| Formula | Case | Theory | Remark | Result |
|---|---|---|---|---|
| interstitial O in loosely packed, low-density amorphous InGaZnO$_4$ (5.53 g/cm³) | at a site where it rests at charge 0 as a peroxide ion, with O bonded to Ga at 1.86 Å, and O bonded to Zn at 2.12 Å, Zn at 2.14 Å, In at 2.22 Å | HSE06 (relaxed in HSE06) | a learned potential made the glass; not checked against measurements, and a related check on crystals missed; one site in one model; the glass itself moved as HSE06 relaxed it | transition level below conduction band (0/-1) 0.84 eV; transition level above valence band (0/-1) 1.93 eV |
| Cd on B's site beside a vacancy of N in free-standing monolayer h-BN | - | HSE06 | the electrons may not be bound; the conduction band edge is a weakly bound state; such values missed their lab check | transition level below conduction band (-1/-2) -0.91 eV |
| H_i in a-In-Sn-Zn-O (In:Sn:Zn = 1:1:1) | average over sites | HSE06 (relaxed in HSE06) | a learned potential made the glass; not checked against measurements; the RPA puts such levels lower in energy; some of its traps are shallow in r2SCAN, and may ionise in a larger cell | transition level below conduction band (+1/-1) -0.86 eV; transition level below conduction band (+1/-1, after any downhill hop at each charge) -0.89 eV |
| H interstitial in amorphous Ga-Zn-O (Ga:Zn = 1:5) | mean across samples | DD-PBE0 | a learned potential made the glass; not checked against measurements | transition level below conduction band (+1/-1, between each charge's most stable site, counting only the hydride at -1) -0.14 eV |
| self-trapped holes (a peroxide at charge +2) in amorphous Ga-Zn oxide (Ga:Zn = 1:1) | localized within a few Å of an O site at the valence band maximum, originally coordinated by one Ga (1.85 Å) and two Zn (1.92, 2.04 Å) | HSE06 (relaxed in HSE06) | a learned potential made the glass; not checked against measurements, and a related check on crystals missed; one site in one model; a lower form of another sort isn't counted | transition level below conduction band (+2/+1) 1.56 eV; transition level below conduction band (+1/0) 2.58 eV; transition level above valence band (+2/+1) 1.61 eV; transition level above valence band (+1/0) 0.59 eV |